DFT results

Task: estimate the r²SCAN+SOC result for PtCu2 (space group I41/amd) (remark: doubtful: it includes the strain energy of another functional's geometry).
Answer: ΔH_f -0.15 eV per atom